| Formula | Symmetry | Case | Functional | Remark | Result |
|---|---|---|---|---|---|
| GaInZnO4 | R3m | substitutional hafnium impurity at the indium site, ordered approximant, 1e20 defects/cc, each with charge +1, excl. free-carrier scattering, directional avg. | HSE06 (partly with r²SCAN force constants) + T-matrix and Boltzmann transport | the same calculation in r2SCAN missed its lab check on dopants that give free carriers; the defect's scattering is probably a little low; the real, disordered material conducts heat much less well; probably a little high, from the phonon mesh | relative decrease in lattice thermal conductivity κL at 300 K 10 %; defect contribution to the thermal resistivity at 300 K 4.4 m K/kW |
| corundum-type Ga2O3 | - | gallium vacancies, defect charge -3, conc. 1E20 cm-3, w/o free-carrier scattering, directional avg. | r²SCAN + T-matrix and Boltzmann transport | this method missed its lab check on dopants that give free carriers; the defect's scattering is probably a little low; the change in the bonds probably reaches beyond the atoms calculated; a lower structure may have been missed; this charge state may not be the stable one | relative decrease in lattice thermal conductivity κL at 300 K 20 %; defect contribution to the thermal resistivity at 300 K 15 m K/kW |
| BN | F-43m | C on B's site, charge +1, no free-carrier scattering, 1e20 defects/cm³ | HSE06 (partly with r²SCAN force constants) + T-matrix and Boltzmann transport | the same calculation in r2SCAN missed its lab check on dopants that give free carriers; the defect's scattering is probably a little low | relative decrease in lattice thermal conductivity κL at 300 K 6.0 %; defect contribution to the thermal resistivity at 300 K 0.070 m K/kW |
| m-ZrO2 | - | hydrogen interstitial defect, defect charge +1, conc. 1E20 cm-3, w/o free-carrier scattering, directional avg. | HSE06 (partly with r²SCAN force constants) + T-matrix and Boltzmann transport | the same calculation in r2SCAN missed its lab check on dopants that give free carriers; the defect's scattering is probably a little low; the host's anharmonic force constants fit less well than usual | relative decrease in lattice thermal conductivity κL at 300 K 3.2 %; defect contribution to the thermal resistivity at 300 K 2.9 m K/kW |
| diamond cubic Si | Fd-3m | interstitial Cr, charge +1, 5 unpaired electrons, no free-carrier scattering, 1e20 defects/cm³ | r²SCAN + T-matrix and Boltzmann transport | this method missed its lab check on dopants that give free carriers; leaves out scattering by the defect's spin or reorientation | relative decrease in lattice thermal conductivity κL at 300 K 47 %; defect contribution to the thermal resistivity at 300 K 5.5 m K/kW |
| cubic AlP | - | substitutional sodium impurity at the aluminum site, charge state -2, free-carrier scattering neglected, defect concentration 1 × 10²⁰ cm⁻³ | PBEsol (partly with r²SCAN force constants) + T-matrix and Boltzmann transport | the same calculation in r2SCAN missed its lab check on dopants that give free carriers; the defect's scattering is probably a little low | relative decrease in lattice thermal conductivity κL at 300 K 54 %; defect contribution to the thermal resistivity at 300 K 14 m K/kW |
| beta-Si3N4 | P63/m | substitutional phosphorus impurity at the silicon site, charge state -1, off-site P (interstitial–vacancy-like), free-carrier scattering neglected, defect concentration 1×10²⁰ cm⁻³, directionally averaged | HSE06 (partly with r²SCAN force constants) + T-matrix and Boltzmann transport | the same calculation in r2SCAN missed its lab check on dopants that give free carriers; the defect's scattering is probably a little low; this method makes the pure crystal's conductivity far too high; a defect's relative effect may be much too large | relative decrease in lattice thermal conductivity κL at 300 K 45 % |
| diamond-cubic Ge | Fd-3m | interstitial P, charge +1, no free-carrier scattering, 1e20 defects/cm³ | r²SCAN + T-matrix and Boltzmann transport | this method missed its lab check on dopants that give free carriers | relative decrease in lattice thermal conductivity κL at 300 K 65 %; defect contribution to the thermal resistivity at 300 K 31 m K/kW |
| rock-salt MgO | - | zinc interstitial defect, charge state +2, free-carrier scattering neglected, defect concentration 1 × 10²⁰ cm⁻³ | r²SCAN + T-matrix and Boltzmann transport | this method missed its lab check on dopants that give free carriers; the defect's scattering is probably a little low | relative decrease in lattice thermal conductivity κL at 300 K 41 %; defect contribution to the thermal resistivity at 300 K 13 m K/kW |
| wurtzite GaN | P63mc | vacancy on Ga's site, charge -3, no free-carrier scattering, 1e20 defects/cm³, averaged over directions | r²SCAN + T-matrix and Boltzmann transport | this method missed its lab check on dopants that give free carriers; the defect's scattering is probably a little low; a lower structure may have been missed; this charge state may not be the stable one | relative decrease in lattice thermal conductivity κL at 300 K 63 %; defect contribution to the thermal resistivity at 300 K 7.1 m K/kW |
| 4H-SiC | P63mc | Hf on Si's site, 4H polytype, quasi-cubic (k) Si site, neutral, 1e20 defects/cm³, averaged over directions | r²SCAN + T-matrix and Boltzmann transport | this method missed its lab check | relative decrease in lattice thermal conductivity κL at 300 K 69 %; defect contribution to the thermal resistivity at 300 K 5.1 m K/kW |
| zinc-blende GeSi | F-43m | Zr on Ge's site, ordered model, neutral, Zr relaxed off the site, 1e20 defects/cm³ | r²SCAN + T-matrix and Boltzmann transport | this method missed its lab check; the real, disordered material conducts heat much less well | relative decrease in lattice thermal conductivity κL at 300 K 67 %; defect contribution to the thermal resistivity at 300 K 16 m K/kW |
| zinc-blende GaAs | F-43m | vacancy on Ga's site, charge -3, no free-carrier scattering, 1e20 defects/cm³ | PBEsol (partly with r²SCAN force constants) + T-matrix and Boltzmann transport | the same calculation in r2SCAN missed its lab check on dopants that give free carriers; the defect's scattering is probably a little low; the change in the bonds probably reaches beyond the atoms calculated; from a small supercell, whose images affect the defect strongly; a lower structure may have been missed; this charge state may not be the stable one | relative decrease in lattice thermal conductivity κL at 300 K 57 %; defect contribution to the thermal resistivity at 300 K 36 m K/kW |
| B3 AlAs | - | substitutional silicon impurity at the aluminum site, charge state +1, free-carrier scattering neglected, defect concentration 1 × 10²⁰ cm⁻³ | HSE06 (partly with r²SCAN force constants) + T-matrix and Boltzmann transport | the same calculation in r2SCAN missed its lab check on dopants that give free carriers; the defect's scattering is probably a little low | relative decrease in lattice thermal conductivity κL at 300 K 26 %; defect contribution to the thermal resistivity at 300 K 3.4 m K/kW |
| cubic BAs | F-43m | Sn on B's site, charge +1, no free-carrier scattering, 1e20 defects/cm³ | HSE06 (partly with r²SCAN force constants) + T-matrix and Boltzmann transport | the same calculation in r2SCAN missed its lab check on dopants that give free carriers; from a small supercell, whose images affect the defect strongly | relative decrease in lattice thermal conductivity κL at 300 K 91 %; defect contribution to the thermal resistivity at 300 K 6.2 m K/kW |
| diamond (C) | - | substitutional fluorine dopant, charge-neutral paramagnetic centers with 1 unpaired electron, N_def = 1×10^20 cm^-3 | HSE06 (partly with r²SCAN force constants) + T-matrix and Boltzmann transport | the same calculation in r2SCAN missed its lab check; leaves out scattering by the defect's spin or reorientation; from a small supercell, whose images affect the defect strongly | relative decrease in lattice thermal conductivity κL at 300 K 72 %; defect contribution to the thermal resistivity at 300 K 1.0 m K/kW |
| zinc-blende InP | F-43m | interstitial F, charge -1, no free-carrier scattering, 1e20 defects/cm³ | r²SCAN + T-matrix and Boltzmann transport | this method missed its lab check on dopants that give free carriers; the defect's scattering is probably a little low | relative decrease in lattice thermal conductivity κL at 300 K 45 %; defect contribution to the thermal resistivity at 300 K 13 m K/kW |
| 2H-AlN | - | hydrogen interstitial defect, defect charge +1, conc. 1E20 cm-3, w/o free-carrier scattering, directional avg. | r²SCAN + T-matrix and Boltzmann transport | this method missed its lab check on dopants that give free carriers; the defect's scattering is probably a little low; rough, as an atom is too loosely held to be harmonic | relative decrease in lattice thermal conductivity κL at 300 K 61 %; defect contribution to the thermal resistivity at 300 K 4.5 m K/kW |
| corundum (Al2O3) | - | substitutional gold impurity at the aluminum site, defect charge +2, conc. 1E20 cm-3, w/o free-carrier scattering, directional avg. | HSE06 (partly with r²SCAN force constants) + T-matrix and Boltzmann transport | the same calculation in r2SCAN missed its lab check on dopants that give free carriers; the defect's scattering is probably a little low; may not be converged in the phonon mesh | relative decrease in lattice thermal conductivity κL at 300 K 36 %; defect contribution to the thermal resistivity at 300 K 15 m K/kW |
| zinc-blende BP | F-43m | substitutional sulfur impurity at the phosphorus site, charge state +1, free-carrier scattering neglected, defect concentration 1 × 10²⁰ cm⁻³ | PBEsol (partly with r²SCAN force constants) + T-matrix and Boltzmann transport | the same calculation in r2SCAN missed its lab check on dopants that give free carriers | relative decrease in lattice thermal conductivity κL at 300 K 4.0 %; defect contribution to the thermal resistivity at 300 K 0.084 m K/kW |
| AlSb | F-43m | N on Sb's site, neutral, 1e20 defects/cm³ | PBEsol (partly with r²SCAN force constants) + T-matrix and Boltzmann transport | the same calculation in r2SCAN missed its lab check | relative decrease in lattice thermal conductivity κL at 300 K 47 %; defect contribution to the thermal resistivity at 300 K 22 m K/kW |
| zinc-blende GaSb | F-43m | F on Sb's site, neutral, F relaxed off the site, like an interstitial beside a vacancy, 1e20 defects/cm³ | PBEsol (partly with r²SCAN force constants) + T-matrix and Boltzmann transport | the same calculation in r2SCAN missed its lab check; from a small supercell, whose images affect the defect strongly; the host's gap nearly or wholly closes in this functional; sensitive to a small gap between the defect's levels | relative decrease in lattice thermal conductivity κL at 300 K 66 %; defect contribution to the thermal resistivity at 300 K 65 m K/kW |